Calculations on the (010) surface of InCd2CuSe4 in Cm, no. 8 (8.4 Å film) with HISS yield a CBM depth below vacuum of 4.01 eV.
Calculations on ordered Ba0.5Ca0.5Au in Fm-3m, no. 225 with PBEsol yield a mean atomic volume of 26.8 Å^3/atom.
With vdW-DF3-opt2, we obtain for AlGaBAs3 in Imm2, no. 44 (remark: doubtful: it includes the strain energy of another functional's geometry) a ΔE_f of -0.13 eV per atom.
Calculations on the (010) surface of Ag3Au2 in Immm, no. 71 (8.2 Å film) with PBEsol (remark: doubtful) yield a density of states within about 0.2 eV of the Fermi energy of 0.277 states/eV per atom.
Calculations on Te on the As site (4-fold site) in Cu4AgCa2As3 in C222, no. 21 (1 in 9) with r²SCAN+SOC yield a density of states within about 0.4 eV of the Fermi energy of 0.284 states/eV per atom.
With PBEsol, we obtain for Mo substituting for As in Co2AsO4Cl in P21/m (1 in 4) a cell spin magnetic moment of 23 μ_B and a largest local spin magnetic moment μ_spin of 2.429 μ_B.
Calculations on a neutral vacant W site in Mo5WN3 in P3m1, no. 156 (36-atom cell, from the pure elements) with PBEsol yield a formation enthalpy of 1.99 eV.
Calculations on Hf2AlC MAX phase in P63/mmc with LDA (remark: doubtful: it includes the strain energy of another functional's geometry) yield a ΔE_f of -0.76 eV per atom.
Calculations on the (110) surface of AlWTa2 in P4/mmm, no. 123 (9.4 Å film) with HSE06 (remark: doubtful: it includes the strain energy of another functional's geometry) yield a surface formation energy of 2.45 J/m2.
Calculations on Sc2Y3 in C2/c, no. 15 with r2SCAN yield a minimum atomic pair distance r_min of 3.355 Å.
With DD-PBE0, we obtain for Ba on the La site in TaLaSr2O6 in P2_1/c, no. 14 (1 in 4) a computed largest gap near E_F of 4.755 eV, a computed highest occupied to lowest unoccupied eigenvalue gap of 0.997 eV, a cell spin magnetic moment of 1 μ_B and a largest local spin magnetic moment μ_spin of 0.261 μ_B.
With r²SCAN+rVV10, we obtain for the (100) surface of AuPtTi in P4/nmm, no. 129 (10.1 Å film) a surface formation energy of 2.58 J/m2.
With HSE06, we obtain for the (0001) surface of Sn4Pd2Sb in R-3m, no. 166 (9.5 Å film) (remark: doubtful: it includes the strain energy of another functional's geometry) a surface formation energy of 0.65 J/m2.
With HSE06, we obtain for Pb on the In site (12-fold site) in In5AuLa in P4/mmm, no. 123 (1 in 20) a density of states within about 0.4 eV of the Fermi energy of 0.385 states/eV per atom.
Calculations on a neutral vacant Mg site in NbAlMg4O8 in F-43m, no. 216 (56-atom cell, from the pure elements) with SCAN+rVV10 (remark: doubtful: it includes the strain energy of another functional's geometry) yield a formation enthalpy of 8.74 eV.
With r2SCAN, we obtain for a neutral Co-on-Ti antisite (12-fold site) in CoTi6Se2 in P31m, no. 157 (27-atom cell) an average nearest-neighbor outward relaxation at the defect site of -0.043 Å and a maximum host-atom displacement of 0.148 Å.